Computed values

Formula & Method & Adsorbate Ti–Cl bond length [Å] \\
\hline
Ti(N(CH3)2)2(NH2)Cl adsorbed on N/Ti-terminated TiN(100) & rev-vdW-DF2 & 2.40 \\